DFT results

HSE06 run on alpha-Al2O3 (space group R-3c), C on O's site next to interstitial Cu (remark: C_O–Cu_i(+8) may not be converged; C_O–Cu_i(+7) may not be converged; the host may rearrange around C_O–Cu_i(+7); a level of C_O–Cu_i may be missing) finished: transition level above valence band (+8/+7) = 0.20 eV, transition level below conduction band (+8/+7) = 7.91 eV
DD-RSH-CAM run on 2H-MoS2, Hf substituting for Mo finished: transition level above valence band (0/-1) = 0.28 eV, transition level below conduction band (0/-1) = 1.20 eV, transition level above valence band (-1/-2) = 0.80 eV, transition level below conduction band (-1/-2) = 0.67 eV
DD-RSH-CAM run on Sb4Se3S3 (space group Pmc21), S vacancy, site 2b at 0.5 0.45 0.27 (remark: further charges may be stable) finished: transition level above valence band (+2/0) = 1.06 eV, transition level below conduction band (+2/0) = 0.38 eV
HSE06 run on NaBa4Sb3O12 (space group Im-3m), Ba on Na's site (remark: further charges may be stable) finished: transition level above valence band (+1/0) = 3.58 eV, transition level below conduction band (+1/0) = 0.00 eV
HSE06 run on hexagonal CdSe (space group #186), In substituting for Cd, site 2b at 1/3 2/3 0.25 finished: transition level above valence band (+1/0) = 1.54 eV, transition level below conduction band (+1/0) = 0.02 eV
HSE06 run on orthorhombic WSr3N4 (space group #31), N self-interstitial finished: transition level above valence band (+1/0) = 0.72 eV, transition level below conduction band (+1/0) = 2.41 eV, transition level above valence band (0/-1) = 1.94 eV, transition level below conduction band (0/-1) = 1.19 eV
r2SCAN with HSE06 band edges run on BaSr3F8 (space group Pm-3m), S on F's site (remark: further charges may be stable) finished: transition level above valence band (0/-1) = 4.79 eV, transition level below conduction band (0/-1) = 3.84 eV
r2SCAN+rVV10 with HSE06 band edges run on orthorhombic ZnSr2P2 (space group #72), La substituting for Sr finished: transition level above valence band (+1/0) = 1.37 eV, transition level below conduction band (+1/0) = 0.03 eV